Relaxed structures from a DFT study of interstitial H in amorphous In-Ga oxide (In:Ga = 1:5)

They can include metastable forms and reference structures, such as a clean host or a free molecule. Learned potentials proposed many of the starting structures, and made any amorphous part.

A periodic cell (Ga60HIn12O108, charge +1), relaxed in r2SCAN:
181
Lattice="13.0567 0 0 0 13.0567 0 0 0 13.0567" pbc="T T T"
O 5.158 10.634 0.041
Ga 11.404 1.099 0.085
O 12.466 10.285 0.187
O 12.6 2.491 0.295
Ga 9.616 5.294 0.442
In 1.026 11.586 0.369
O 1.79 0.496 0.579
O 6.081 5.582 0.555
In 7.134 10.477 0.677
Ga 6.307 1.302 0.8
O 4.59 0.424 0.882
Ga 12.203 4.185 0.872
O 12.936 7.471 0.93
O 9.883 8.646 0.998
Ga 2.332 4.051 1.194
O 3.337 5.54 1.225
Ga 3.025 8.765 1.541
O 10.795 0.308 1.608
O 0.668 4.842 1.595
Ga 9.624 11.885 1.551
O 2.232 10.366 1.729
Ga 3.052 1.054 1.759
O 4.58 7.803 1.803
O 10.677 4.46 1.864
O 8.65 6.187 1.88
In 11.671 9.23 1.863
O 7.87 11.991 2.14
Ga 6.82 5.536 2.237
O 3.059 2.783 2.311
O 7.324 9.07 2.275
Ga 0.572 6.625 2.395
Ga 8.825 7.97 2.381
O 6.697 1.531 2.555
O 0.282 11.868 2.566
O 2.129 7.609 2.717
O 10.719 10.97 2.668
O 7.677 4.02 2.897
Ga 3.47 6.318 2.922
Ga 5.806 8.355 3.067
Ga 11.752 12.599 3.139
Ga 1.119 10.385 3.233
O 5.178 4.583 3.334
O 13.007 8.934 3.417
O 2.671 0.327 3.454
Ga 7.134 12.982 3.46
In 9.574 4.471 3.585
O 6.606 6.771 3.62
O 12.65 1.292 3.67
Ga 6.32 3.026 3.715
O 2.37 4.967 3.692
O 10.108 8.075 3.657
O 5.503 12.201 3.751
O 4.723 9.465 4.022
O 12.993 6.223 4.075
Ga 3.465 3.507 4.18
Ga 4.267 0.352 4.406
Ga 1.263 1.134 4.416
O 4.765 2.099 4.455
O 9.761 2.615 4.615
O 4.07 7.01 4.585
O 2.169 10.278 4.667
O 10.784 12.96 4.705
Ga 0.86 4.57 4.794
O 1.825 2.805 4.945
Ga 5.389 5.71 4.917
Ga 11.433 1.895 4.952
O 12.166 3.828 5.032
O 7.746 0.555 5.071
Ga 12.932 7.827 5.084
Ga 3.175 8.669 5.082
Ga 5.082 10.851 5.171
Ga 10.036 8.812 5.297
O 6.927 3.281 5.513
O 9.602 5.361 5.492
O 9.201 10.389 5.69
Ga 8.392 2.181 5.763
O 4.348 4.361 5.772
O 1.599 7.853 5.823
O 11.8 9.167 5.79
O 1.024 0.046 5.923
O 4.135 12.4 5.908
O 6.701 10.866 6.027
Ga 10.057 11.993 6.057
Ga 11.324 4.968 6.265
O 6.474 6.282 6.303
O 3.876 9.821 6.446
In 2.247 11.42 6.436
O 1.564 4.954 6.539
O 8.803 7.968 6.521
Ga 8.323 6.153 6.589
O 12.062 6.637 6.607
Ga 5.28 3.01 6.694
O 11.53 1.435 6.776
Ga 7.807 9.601 6.932
In 6.885 12.75 6.867
Ga 2.001 6.654 7.162
O 3.59 2.285 7.27
O 8.906 12.784 7.336
Ga 0.113 0.746 7.367
Ga 12.142 10.043 7.412
O 6.038 1.44 7.469
Ga 2.258 3.495 7.45
Ga 5.399 7.254 7.475
O 8.9 2.492 7.562
O 0.855 10.33 7.622
O 11.116 11.547 7.562
O 3.667 7.01 7.7
O 6.206 8.871 7.693
O 0.806 2.427 7.856
O 11.281 4.219 7.895
Ga 10.736 2.523 8.119
O 8.25 5.247 8.237
O 5.899 3.876 8.328
Ga 12.108 7.005 8.449
In 4.565 10.131 8.379
O 3.016 12.071 8.371
In 4.241 0.702 8.499
O 8.756 10.168 8.524
O 5.677 11.99 8.468
Ga 7.653 3.359 8.639
O 11.39 8.743 8.554
O 0.884 6.688 8.703
H 6.872 6.196 8.782
Ga 9.484 11.88 8.837
O 0.346 12.922 8.935
O 6.006 6.549 9.118
O 2.552 4.211 9.265
Ga 9.746 8.901 9.429
In 1.56 11.075 9.51
O 11.638 1.79 9.608
Ga 0.263 2.586 9.594
O 3.05 9.615 9.713
Ga 5.424 4.884 9.791
O 10.964 6.377 9.757
O 8.255 7.855 9.877
Ga 1.464 5.529 10.03
O 7.999 12.327 10.132
O 4.51 2.064 10.182
In 8.847 5.857 10.179
Ga 6.335 11.7 10.167
O 7.614 2.279 10.255
O 9.856 3.909 10.327
O 0.043 4.296 10.304
O 5.786 9.966 10.29
Ga 12.159 12.834 10.294
O 10.411 12.309 10.363
O 12.902 11.058 10.618
O 1.605 1.896 10.65
Ga 11.431 4.853 10.699
O 7.025 4.855 10.79
Ga 6.688 8.394 10.791
Ga 3.142 3.166 10.864
Ga 6.061 1.539 11.148
O 0.061 8.188 11.112
O 10.362 9.268 11.147
O 5.191 12.817 11.1
O 4.324 4.676 11.207
Ga 8.995 2.762 11.468
O 5.097 7.732 11.455
Ga 12.161 9.653 11.51
In 3.9 9.501 11.584
O 1.932 6.051 11.701
Ga 8.921 12.752 11.68
O 2.715 11.383 12.036
O 12.703 0.287 12.064
O 9.88 1.293 12.12
O 9.162 6.528 12.167
O 7.595 9.015 12.293
Ga 1.064 1.712 12.429
Ga 9.302 8.35 12.356
O 7.278 0.576 12.468
Ga 6.725 4.303 12.522
O 11.317 4.989 12.533
Ga 0.976 7.462 12.452
In 4.143 6.329 12.595
Ga 4.277 12.199 12.626
O 5.822 2.689 12.693
O 2.364 3.12 12.661
O 8.51 3.831 12.923
O 2.692 8.259 12.851
O 9.027 11.398 12.939

A periodic cell (Ga60HIn12O108, charge +1), relaxed in HSE06:
181
Lattice="13.0567 0 0 0 13.0567 0 0 0 13.0567" pbc="T T T"
O 5.208 10.641 0.044
Ga 11.398 1.101 0.08
O 12.517 10.296 0.177
O 12.59 2.489 0.311
Ga 9.607 5.295 0.447
In 1.078 11.573 0.416
O 1.777 0.501 0.578
O 6.071 5.577 0.555
In 7.159 10.474 0.698
Ga 6.312 1.316 0.801
O 4.595 0.44 0.893
Ga 12.188 4.177 0.888
O 12.948 7.479 0.924
O 9.914 8.632 1.006
Ga 2.329 4.065 1.18
O 3.333 5.556 1.206
Ga 3.017 8.747 1.54
O 10.806 0.307 1.606
O 0.66 4.843 1.583
Ga 9.63 11.898 1.552
Ga 3.046 1.075 1.742
O 4.573 7.81 1.828
In 11.7 9.247 1.834
O 2.244 10.348 1.762
O 10.666 4.473 1.88
O 8.63 6.199 1.858
Ga 6.815 5.544 2.235
O 7.887 11.985 2.156
O 3.053 2.797 2.29
O 7.33 9.064 2.278
Ga 0.565 6.615 2.385
Ga 8.835 7.968 2.379
O 6.717 1.535 2.553
O 10.737 10.968 2.638
O 0.292 11.848 2.586
O 2.114 7.595 2.697
O 7.673 4.033 2.904
Ga 3.463 6.323 2.914
Ga 5.809 8.36 3.075
Ga 11.759 12.588 3.139
O 5.181 4.583 3.326
Ga 1.124 10.365 3.255
O 2.675 0.344 3.435
O 12.993 8.934 3.413
Ga 7.145 12.988 3.462
In 9.563 4.447 3.59
O 6.589 6.769 3.617
O 12.65 1.276 3.675
Ga 6.315 3.03 3.71
O 2.373 4.966 3.68
O 10.077 8.05 3.682
O 5.522 12.203 3.759
O 12.999 6.219 4.068
O 4.749 9.452 4.067
Ga 3.466 3.508 4.167
Ga 4.27 0.348 4.382
Ga 1.269 1.135 4.407
O 4.758 2.095 4.419
O 9.764 2.604 4.62
O 4.056 7.007 4.581
O 2.173 10.26 4.683
O 10.791 12.936 4.705
Ga 0.867 4.566 4.79
Ga 11.435 1.886 4.944
O 1.824 2.808 4.918
Ga 5.381 5.715 4.905
O 12.172 3.825 5.028
O 7.761 0.535 5.079
Ga 12.928 7.819 5.075
Ga 3.187 8.665 5.12
Ga 5.087 10.857 5.182
Ga 10.021 8.799 5.306
O 6.925 3.252 5.505
O 9.591 5.348 5.485
O 9.187 10.374 5.696
Ga 8.39 2.163 5.76
O 4.366 4.351 5.754
O 1.588 7.85 5.822
O 11.787 9.143 5.791
O 1.04 0.061 5.92
O 4.117 12.392 5.873
O 6.69 10.863 6.066
Ga 10.046 11.977 6.054
Ga 11.318 4.96 6.249
O 6.47 6.276 6.295
In 2.25 11.428 6.426
O 1.579 4.953 6.531
O 8.794 7.958 6.533
O 3.873 9.838 6.467
Ga 8.317 6.147 6.584
O 12.058 6.62 6.603
Ga 5.283 3.007 6.69
O 11.544 1.434 6.761
Ga 7.805 9.59 6.95
In 6.889 12.741 6.881
Ga 1.991 6.654 7.158
O 3.587 2.313 7.282
O 8.901 12.767 7.341
Ga 0.129 0.761 7.359
O 5.991 1.404 7.426
Ga 12.132 10.029 7.403
Ga 2.249 3.506 7.468
Ga 5.402 7.241 7.477
O 8.897 2.479 7.558
O 0.841 10.347 7.6
O 11.098 11.521 7.555
O 3.659 7.056 7.651
O 6.203 8.858 7.705
O 0.8 2.441 7.862
O 11.255 4.213 7.874
Ga 10.741 2.514 8.094
O 8.248 5.251 8.242
O 5.922 3.837 8.334
O 2.985 12.117 8.347
Ga 12.095 6.989 8.439
In 4.583 10.126 8.383
In 4.226 0.714 8.484
O 11.385 8.728 8.548
O 8.765 10.154 8.534
O 5.656 11.991 8.481
Ga 7.686 3.373 8.647
O 0.873 6.677 8.696
H 6.857 6.158 8.771
Ga 9.484 11.867 8.838
O 0.325 12.933 8.922
O 5.99 6.502 9.098
O 2.534 4.216 9.275
Ga 9.755 8.894 9.444
In 1.546 11.092 9.464
O 11.627 1.804 9.591
Ga 0.244 2.599 9.595
O 3.07 9.686 9.727
Ga 5.437 4.847 9.791
O 10.954 6.371 9.753
O 8.251 7.862 9.906
Ga 1.446 5.531 10.034
O 7.997 12.315 10.137
O 4.496 2.051 10.184
In 8.835 5.867 10.184
Ga 6.326 11.712 10.173
O 7.611 2.289 10.257
O 9.837 3.927 10.345
O 0.02 4.309 10.301
O 5.798 9.975 10.305
Ga 12.153 12.842 10.289
O 10.407 12.321 10.355
O 12.913 11.071 10.597
O 1.582 1.914 10.653
Ga 11.412 4.862 10.716
O 7.026 4.857 10.798
Ga 6.702 8.423 10.836
Ga 3.129 3.16 10.862
O 0.077 8.204 11.116
O 5.207 12.827 11.125
Ga 6.057 1.548 11.151
O 4.319 4.67 11.193
O 10.386 9.263 11.155
Ga 8.986 2.767 11.475
O 5.104 7.749 11.471
Ga 12.188 9.672 11.501
In 3.908 9.518 11.593
O 1.935 6.068 11.688
Ga 8.915 12.76 11.677
O 12.686 0.32 12.041
O 9.874 1.3 12.121
O 2.757 11.374 12.105
O 9.186 6.528 12.162
O 7.627 9.015 12.324
Ga 1.046 1.714 12.428
Ga 0.987 7.475 12.45
Ga 9.33 8.345 12.365
O 7.285 0.603 12.47
Ga 6.725 4.307 12.528
O 11.307 4.976 12.548
In 4.142 6.322 12.57
O 5.824 2.695 12.691
O 2.352 3.122 12.655
Ga 4.317 12.198 12.652
O 2.701 8.271 12.845
O 8.504 3.835 12.929
O 9.022 11.419 12.946
